Calculated properties

CsAs₃O₈ [C2/c]; r2SCAN; Cs RMS displacement per axis at 298 K 0.155 angstrom; As RMS displacement per axis at 298 K 0.072 angstrom; O RMS displacement per axis at 298 K 0.092 angstrom
hexagonal tungsten carbide [P6̄m2]; r2SCAN; W RMS displacement per axis at 298 K 0.035 angstrom; C RMS displacement per axis at 298 K 0.053 angstrom
RhCuSiS₄ [Imma]; r2SCAN; Cu RMS displacement per axis at 298 K 0.092 angstrom; Rh RMS displacement per axis at 298 K 0.057 angstrom; Si RMS displacement per axis at 298 K 0.071 angstrom; S RMS displacement per axis at 298 K 0.067 angstrom
SrMnGe [P4/nmm]; r²SCAN+rVV10; Sr RMS displacement per axis at 298 K 0.095 angstrom; Mn RMS displacement per axis at 298 K 0.093 angstrom; Ge RMS displacement per axis at 298 K 0.089 angstrom
ZnBa₃Sb₂O₉ [P3̄m1]; r2SCAN; Ba RMS displacement per axis at 298 K 0.073 angstrom; Zn RMS displacement per axis at 298 K 0.079 angstrom; Sb RMS displacement per axis at 298 K 0.053 angstrom; O RMS displacement per axis at 298 K 0.088 angstrom
Cu₂B₂Se₃S [C2]; r2SCAN; Cu RMS displacement per axis at 298 K 0.102 angstrom; B RMS displacement per axis at 298 K 0.080 angstrom; Se RMS displacement per axis at 298 K 0.073 angstrom; S RMS displacement per axis at 298 K 0.074 angstrom
SnMnZnO₄ [P4₁22]; r²SCAN+U; Zn RMS displacement per axis at 298 K 0.083 angstrom; Mn RMS displacement per axis at 298 K 0.079 angstrom; Sn RMS displacement per axis at 298 K 0.065 angstrom; O RMS displacement per axis at 298 K 0.079 angstrom
L10 NiCo [P4/mmm]; r2SCAN; Co RMS displacement per axis at 298 K 0.065 angstrom; Ni RMS displacement per axis at 298 K 0.066 angstrom